compound  functional  remark  result
F-43m SiGe(110) on P-62m NaO(10-10)  r2SCAN+rVV10  -  work of interfacial separation 2.03 J/m^2; shortest interatomic distance across the interface 1.63 Å; dipole-induced potential shift at the interface 2.72 eV
F-43m GaP(100) on Cmcm InI(010)  r2SCAN+rVV10  -  work of interfacial separation 0.66 J/m^2; shortest interatomic distance across the interface 2.51 Å; dipole-induced potential shift at the interface 0.99 eV
V$_3$Sn(110) (Pm$\bar{3}$n)/AlSb(110) (F$\bar{4}$3m)  r2SCAN+rVV10  this method failed a lab check: work of separation  work of interfacial separation 3.43 J/m^2
F-43m SiGe(110) on R-3m RbTbS2(0001)  r2SCAN+rVV10  -  work of interfacial separation 0.34 J/m^2; shortest interatomic distance across the interface 3.57 Å; dipole-induced potential shift at the interface 3.11 eV
Cu(111) (Fm$\bar{3}$m)/W(111) (Im$\bar{3}$m)  r2SCAN+rVV10  -  work of interfacial separation 3.67 J/m^2; shortest interatomic distance across the interface 2.39 Å; Φ(Cu) − Φ(W) 0.58 eV
Sn(100)–orthorhombic perovskite-type CaZrO$_3$(001) interface  r2SCAN+rVV10  this method failed a lab check: a work of adhesion's change between two substrates  work of separation (WoS) 0.77 J/m^2; work of adhesion (lesser of the work of separation and twice the metal surface energy) 0.77 J/m^2; angle of contact 73 °
Ce(001)–β-YF3-type YF$_3$(010) interface  r2SCAN+rVV10  this method failed a lab check: a work of adhesion's change between two substrates  work of separation (WoS) 0.60 J/m^2; work of adhesion (lesser of the work of separation and twice the metal surface energy) 0.60 J/m^2; angle of contact 126 °
HfB$_2$(10$\bar{1}$1) (P6/mmm)/BeO(11$\bar{2}$0) (P6$_3$mc)  r2SCAN+rVV10  this method failed a lab check: work of separation  work of interfacial separation 0.54 J/m^2
LaCu$_2$(10$\bar{1}$1) (P6/mmm)/CrN(100) (Fm$\bar{3}$m)  r2SCAN+rVV10  this method failed a lab check: work of separation  work of interfacial separation 1.94 J/m^2
F-43m ScNiSb(110) on I-42d ZnSnAs2(110)  r2SCAN+rVV10  -  work of interfacial separation 2.11 J/m^2; shortest interatomic distance across the interface 2.38 Å; dipole-induced potential shift at the interface -0.31 eV
Ba$_2$NF(0001) (R$\bar{3}$m)/La$_2$O$_3$(0001) (P$\bar{3}$m1)  r2SCAN+rVV10  -  work of interfacial separation 0.92 J/m^2; shortest interatomic distance across the interface 2.36 Å; dipole-induced potential shift at the interface 0.07 eV
K$_2$PdCl$_4$(001) (P4/mmm)/MgTe$_2$(100) (Pa$\bar{3}$)  r2SCAN+rVV10  -  work of interfacial separation 0.20 J/m^2; shortest interatomic distance across the interface 3.50 Å; dipole-induced potential shift at the interface -1.08 eV
MoS$_2$(0001) (P6$_3$/mmc)/GaSe(0001) (P$\bar{6}$m2)  r2SCAN+rVV10  -  work of interfacial separation 0.25 J/m^2; shortest interatomic distance across the interface 3.54 Å; dipole-induced potential shift at the interface 0.10 eV
Pt$_5$Se$_4$(001) (P2$_1$/c)/MgGeAs$_2$(110) (I$\bar{4}$2d)  r2SCAN+rVV10  this method failed a lab check: work of separation  work of interfacial separation 1.09 J/m^2
KZnF$_3$(100) (Pm$\bar{3}$m)/ZrSiO$_4$(110) (I4$_1$/amd)  r2SCAN+rVV10  -  work of interfacial separation 1.20 J/m^2; shortest interatomic distance across the interface 1.93 Å; dipole-induced potential shift at the interface -1.23 eV
TiAl(110) (P4/mmm)/ZrSiO$_4$(100) (I4$_1$/amd)  r2SCAN+rVV10  this method failed a lab check: work of separation  work of interfacial separation 1.30 J/m^2
P21/c La2Si2O7(011) on Fm-3m MgSe(100)  r2SCAN+rVV10  -  work of interfacial separation 0.82 J/m^2; shortest interatomic distance across the interface 2.05 Å; dipole-induced potential shift at the interface -3.20 eV
CoAl(110)–Hf-ended orthorhombic perovskite-type SrHfO$_3$(010) interface  r2SCAN+rVV10  this method failed a lab check: a work of adhesion's change between two substrates  work of separation (WoS) 1.30 J/m^2; work of adhesion (lesser of the work of separation and twice the metal surface energy) 1.30 J/m^2; angle of contact 121 °
Ir(111)–HfO$_2$(001) (tetragonal zirconia type) interface  r2SCAN+rVV10  this method failed a lab check: a work of adhesion's change between two substrates  work of separation (WoS) 1.29 J/m^2; work of adhesion (lesser of the work of separation and twice the metal surface energy) 1.29 J/m^2; angle of contact 124 °
Fm-3m ZrN(100) on P4/mmm Sr2Nb5O9(001)  r2SCAN+rVV10  -  work of interfacial separation 1.38 J/m^2; shortest interatomic distance across the interface 2.30 Å; Φ(ZrN) − Φ(Sr$_2$Nb$_5$O$_9$) -0.77 eV
F-43m CdTe(110) on R-3 CaPtF6(01-12)  r2SCAN+rVV10  -  work of interfacial separation 0.18 J/m^2; shortest interatomic distance across the interface 2.47 Å; dipole-induced potential shift at the interface -0.22 eV
P-3m1 BaMg2As2(0001) on Pnma LaYO3(110)  r2SCAN+rVV10  -  work of interfacial separation 1.30 J/m^2; shortest interatomic distance across the interface 1.93 Å; dipole-induced potential shift at the interface 1.53 eV
YN(100) (Fm$\bar{3}$m)/Sr$_4$P$_2$O(001) (I4/mmm)  r2SCAN+rVV10  -  work of interfacial separation 0.65 J/m^2; shortest interatomic distance across the interface 2.72 Å; dipole-induced potential shift at the interface -0.28 eV
La$_2$O$_3$(0001) (P$\bar{3}$m1)/La$_2$SiO$_5$(100) (P2$_1$/c)  r2SCAN+rVV10  -  work of interfacial separation 1.08 J/m^2; shortest interatomic distance across the interface 2.34 Å; dipole-induced potential shift at the interface 1.08 eV
Pnma BaCO3(001) on F-43m GaN(111)A  r2SCAN+rVV10  -  work of interfacial separation 1.62 J/m^2; shortest interatomic distance across the interface 1.96 Å; dipole-induced potential shift at the interface -1.76 eV
Imm2 Cu2SnTe3(101) on P-3m1 Ho2O2Se(0001)  r2SCAN+rVV10  this method failed a lab check: work of separation  work of interfacial separation 0.47 J/m^2
Mo(110)–Ta-ended TaN(10$\bar{1}$1) (tungsten carbide type) interface  r2SCAN+rVV10  -  work of separation (WoS) 4.51 J/m^2; work of adhesion (lesser of the work of separation and twice the metal surface energy) 4.51 J/m^2; angle of contact 70 °; interfacial separation 2.36 Å
I4/mmm MoSi2(001) on P4/nmm HfSiS(001)  r2SCAN+rVV10  -  work of interfacial separation 0.95 J/m^2; shortest interatomic distance across the interface 2.41 Å; Φ(MoSi$_2$) − Φ(HfSiS) -0.12 eV
P4/nmm SnO(001) on Fm-3m K2O(111)  r2SCAN+rVV10  -  work of interfacial separation 0.24 J/m^2; shortest interatomic distance across the interface 3.81 Å; dipole-induced potential shift at the interface 1.83 eV
Sn(100)–rock salt-type KBr(110) interface  r2SCAN+rVV10  this method failed a lab check: a work of adhesion's change between two substrates  work of separation (WoS) 0.28 J/m^2; work of adhesion (lesser of the work of separation and twice the metal surface energy) 0.28 J/m^2; angle of contact 122 °
B$_4$C(010) (Cm)/SiO$_2$(110) (I$\bar{4}$2d)  r2SCAN+rVV10  -  work of interfacial separation 2.93 J/m^2; shortest interatomic distance across the interface 1.37 Å; dipole-induced potential shift at the interface -2.45 eV
P-3m1 TiSe2(0001) on Fm-3m BaF2(110)  r2SCAN+rVV10  this method failed a lab check: work of separation  work of interfacial separation 0.25 J/m^2